Calculated properties

crystal & case & theory & remark & length of the new Cl-Hf bond in the product [Å] \\
\hline
fluorinated (-111) surface of monoclinic HfO$_2$ with 18.3 F atoms per nm² & ligand transfer F* + TiCl4 → Cl* + TiFCl3, which hands Cl to a top Hf atom (originally bonded to 5 F and 3 O; already with 2 Cl in place of as many F; already 2.8 Å from its original site), 1.31 nm² cell & r2SCAN+rVV10 & the starting surface has a lower form; the surface is metastable, as it has a lower form & 2.56 \\